Task: estimate the DFT-PBEsol result for the (11-20) surface of NiCuAl3 [P3m1] (4.1 Å film).
Answer: surface energy 1.6 J/m^2

Task: estimate the DFT-r2SCAN result for the (11-20) surface of nickeline (NiAs) [P63/mmc] (7.2 Å film).
Answer: density of electronic states g(E) within roughly 0.4 eV on either side of the Fermi level 0.552 states/eV per atom

Task: estimate the DFT (LDA) result for the wolframite InTaO4(001) surface (10.4-Å-thick slab).
Answer: computed minimum direct band gap 2.687 eV

Task: estimate the DFT-PBEsol result for a neutral missing Zn atom in CaZn2P2 [P-1] (+1.5% biaxial strain in the (10-10) plane, 30-atom supercell).
Answer: average outward displacement of the defect's nearest neighbors 0.009 Å and maximum host-atom displacement Δr_max 0.156 Å

Task: estimate the r2SCAN+D3(BJ)-ATM result for neutral antisite Nb on the Al sublattice in AlNbO4 [Pbcn] (48 atoms/cell).
Answer: computed largest gap near EF 2.465 eV and computed occupied-unoccupied gap 0.311 eV

Task: estimate the DFT-r2SCAN result for Mg4AsBr4Cl [P-6].
Answer: computed E_gap 2.5 eV

Task: estimate the DFT-PBEsol result for AuAg9In2 [Cmmm].
Answer: enthalpy of formation -0.1 eV atom⁻¹

Task: estimate the MACE-MPA-0+D3(BJ) (machine-learned potential) result for MgPbO3 [R3c].
Answer: cell volume per atom 12 Å³/atom

Q: What does LAK give for neutral interstitial S in Al4Se3S [Cm] (32-atom supercell, referenced to the pure elements) (remark: doubtful: it includes the strain energy of another functional's geometry)?
A: The E_form is -0.9 eV.

Q: What does DFT-r2SCAN give for In3Al2P3As2 [Cm]?
A: The enthalpy of formation is -0.5 eV atom⁻¹.

Task: estimate the DFT-PBEsol result for PbCdTe2 [R-3m].
Answer: density of electronic states g(E) within roughly 0.4 eV on either side of the Fermi level 0.155 states/eV per atom

Task: estimate the DFT-PBEsol result for Zn3SeTe2 [C222].
Answer: enthalpy of formation -0.5 eV atom⁻¹